Simulation summary

At the r2SCAN level, an In atom (with a share of the trapped electrons; neighbours O at 2.06, 2.21, 2.23, 2.31 and 2.33 Å; nearest metal In at 2.74 Å; 2.71 Å from the defect) at interstitial H (charge -1; as a hydroxyl; nearest metals Zn at 2.6 Å, In at 2.7 Å, In at 2.7 Å, Ga at 3.0 Å and Ga at 3.3 Å) in amorphous InGaZnO4 with a low mass density of 5.24 g cm⁻³ (remark: not checked against measurements; a learned potential made the glass; metals trap two of the electrons, and in HSE06 such forms are almost never as stable as charge +1; includes a lasting rearrangement of the glass; without the cell's charged background, about 0.2 eV higher per unit of positive charge; with the core hole its sign may differ) shows an initial-state indium 1s core-electron binding energy minus its mean value in the film without defects of 0.01 eV and an In 1s binding energy shift in the initial-state approximation, relative to the same atom without the defect of 0.18 eV.